the reaction C6H6* + O* → cyclo[CCHCHCHCHCH]* + OH* on Ir(211) / rev-vdW-DF2 (remark: this method missed its lab check) / Ea relative to separately adsorbed reactants 1.74 eV
the reaction MoF6* + H* → MoF5* + HF* on Mo(111) / RPBE//rev-vdW-DF2 (remark: only an estimate, as no saddle converged; further bonds break past the saddle) / Ea relative to separately adsorbed reactants 0.59 eV
reaction Rh(cod)(Cp)* + O* → Rh(cyclo[CCHCHCHCH])(cod)* + OH* on Rh(111) precovered with 5.1 O per nm², 1.57 nm² cell, cod: 1,5-cyclooctadiene / r²SCAN+rVV10//rev-vdW-DF2 (remark: the same calculation in rev-vdW-DF2 missed its lab check on clean surfaces' barriers; the barrier may be too high, as the path starts above the reactants' lowest state; a lower path, on which other bonds change too, may exist; the slab's lower magnetic state isn't used) / Ea relative to separately adsorbed reactants 1.50 eV
surface reaction CH₂C(O)CHC(CH)O(ads) + O(ads) → CH₂C(O)CHC(C)O(ads) + OH(ads) on Ru(101̄1) / optB88-vdW//rev-vdW-DF2 (remark: the same calculation in rev-vdW-DF2 missed its lab check) / Ea relative to separately adsorbed reactants 1.48 eV
step in which adsorbed IrF₆ and adsorbed AlCl₃ react to give adsorbed IrF₅ and adsorbed AlCl₃F on Al/Ir-terminated IrAl(110) / optB88-vdW//rev-vdW-DF2 (remark: the same calculation in rev-vdW-DF2 missed its lab check; the surface itself rearranges; only an estimate, as no saddle converged) / Ea relative to separately adsorbed reactants 0.70 eV
surface reaction CH₂NCH(ads) + O(ads) → CH₂NC(ads) + OH(ads) on Cu(111) / r²SCAN+rVV10//rev-vdW-DF2 (remark: the same calculation in rev-vdW-DF2 missed its lab check) / Ea relative to separately adsorbed reactants 0.75 eV
the reaction 2 NH* → NH2* + N* on N-terminated ε-TaN(10-11) / optB88-vdW//rev-vdW-DF2 (remark: the same calculation in rev-vdW-DF2 missed its lab check; a much lower path may exist) / Ea relative to separately adsorbed reactants 2.13 eV
the reaction RhCl3* + H* → RhCl2* + HCl* on Al/Rh-terminated RhAl(110) / rev-vdW-DF2 (remark: this method missed its lab check; only an estimate, as no saddle converged) / Ea relative to separately adsorbed reactants 0.67 eV
reaction of surface-bound Mo(NH)F with one hydrogen adatom that leaves Mo(NH) and HF adsorbed on the Mo/N-terminated (001) face of beta-phase Mo₂N / optB88-vdW//rev-vdW-DF2 (remark: the same calculation in rev-vdW-DF2 missed its lab check; the barrier may be far too high, as the path may not begin at the reactant's lowest pose) / Ea relative to separately adsorbed reactants 2.71 eV
WOCl₄(a) + BH₂(a) → WOCl₃(a) + BH₂Cl(a) on a W(110) surface / RPBE//rev-vdW-DF2 (remark: only an estimate, as no saddle converged; further bonds break past the saddle) / Ea relative to separately adsorbed reactants 0.16 eV
surface step Ti(C₂H₅)I₃* + H* ⟶ TiI₃* + C₂H₆* on Al₃Ti(110) terminated by Al / rev-vdW-DF2 (remark: this method missed its lab check) / Ea relative to separately adsorbed reactants 0.93 eV
surface step TaI* + H* → Ta* + HI* over Si-terminated TaSi₂(101̄2) / RPBE//rev-vdW-DF2 / Ea relative to separately adsorbed reactants 2.62 eV